Experiment gives Pd4S (P-421c) a = 5.115, c = 5.59 Å (tetragonal, Pd4Se type) and a density of 10.27 g/cm³ (single crystal, 298 K). Calculations on Pd4S [P-421c] with r2SCAN yield a lattice parameter along the a axis of 5.150 Å, a c lattice constant of 5.616 Å, a mass density of 10.21 g/cm3, a mean nearest-neighbor separation of 2.345 Å and a mean nearest-neighbour (NN) distance of sulfur for a coordination number of 8 of 2.415 Å.

Calculations on Sc3C2 [P-3m1] (at 15 GPa) with rev-vdW-DF2 (remark: without LO-TO splitting) yield a highest Γ-point phonon frequency of 586 cm-1.

With r2SCAN, we obtain for In2Al5As6Sb [R3m, rhombohedral] (biaxial ε_∥ = -1.5%, (0001) plane) a lowest zone-center optical phonon frequency (negative if imaginary) of 27.78 cm-1.

With LDA, we obtain for hcp Ag (biaxial ε_∥ = -1%, (11-20) plane) (remark: without LO-TO splitting) a highest Γ-point phonon frequency of 204 cm-1.

Calculations on Zr2AgAl [Pmm2, orthorhombic] (fixed Zr2AgIn cell) with PBEsol yield a DOS near E_F (about ±0.2 eV) of 0.784 states/eV per atom, a mean carrier speed at the Fermi energy of 2.895 10⁵ m/s, a polarization-averaged intraband plasma energy of 3.540 eV and a directionally averaged resistivity–mean free path product of 15.01 10⁻¹⁶ Ω m².

Calculations on Zr2TaIr [P42/mmc, tetragonal] (fixed Ti2TaIr cell) with r2SCAN+rVV10+SOC yield a theoretical band-gap energy of 0.0 eV.

With LDA, we obtain for KRbLi2ZrTe4 [P2, monoclinic] a volume of 32 Å³ per atom.

Calculations on Mg4Zn4S7Se [P3m1, trigonal] with LDA yield a formation enthalpy of -1.1 eV atom⁻¹.

With Stillinger-Weber (force field), we obtain for HgZn3SSe3 [Cm, monoclinic] (remark: without LO-TO splitting) a highest Γ-point phonon frequency of 430 cm-1.

With PBEsol, we obtain for FePdRhGe [F-43m, cubic] a theoretical band-gap energy of 0.0 eV.

In the lab, S (orthorhombic, Fddd) shows a band gap of 2.6 eV. With HISS, we obtain for cyclohexasulfur (S) a theoretical band-gap energy of 3.9 eV.

Calculations on BaZnAsF [P4/nmm] with PBEsol yield a formation enthalpy of -1.9 eV atom⁻¹.